transition-state theory on rev-vdW-DF2//r2SCAN+rVV10 gives the reaction C4H4N* + H2 → pyrrole + H* at a full inhibitor layer of pyrrole (bound by pyrrole → C4H4N* + ½ H2; 3.9 per nm²) on clean TiN(100) (in-plane cell area 1.78 nm², pressure of the gas 10 Pa) (remark: r2SCAN+rVV10 missed its lab check on layers' densities and losses; a lower path may exist; includes a rearrangement of the surface) an Arrhenius activation energy at 250 °C, relative to the adsorbed state of 0.88 eV and a log10(k/s⁻¹) from the adsorbed state at 250 °C of 4.0.
HSE06-D3(BJ)//r2SCAN+rVV10 gives the reaction O-[C3H9Si]* + Hf(OiPr)4 → O-Hf(OiPr)3* + [C3H9Si]OiPr (Hf(OiPr)4 = tetraisopropoxohafnium) at a full inhibitor layer of (dimethylamino)trimethylsilane (bound by SiMe3(NMe2) + H* → SiC3H9* + C2H7N; 2.5 per nm²), less one molecule per cell, on amorphous HfO2 with 6.7 OH per 100 Å² of surface (A = 1.19 nm² per cell) (remark: not checked against measurements; one patch of a glass that a learned potential made) a reaction energy from the separated reactants to the adsorbed products of -1.98 eV and a reaction energy between isolated reactants and isolated products of -1.22 eV.
r2SCAN+rVV10 gives the reaction O-[C3H9Si]* + AlH3(NMe3) → O-AlH2(NMe3)* + [C3H9Si]H (AlH3(NMe3) = trihydrido(trimethylamine)aluminium) at a full inhibitor layer of (dimethylamino)trimethylsilane (bound by SiMe3(NMe2) + H* → SiC3H9* + C2H7N; 0.7 per nm²) on methylated amorphous SiO2 (a model of SiOCH), with 2.8 Si-CH3 and 1.4 OH per nm² (1.45 nm² cell) (remark: not checked against measurements; an unconfirmed saddle; one patch of a glass that a learned potential made; the slab may have a lower form) a ΔETS (vs. separated reactants) of 0.28 eV and an activation energy from the adsorbed state of 0.80 eV.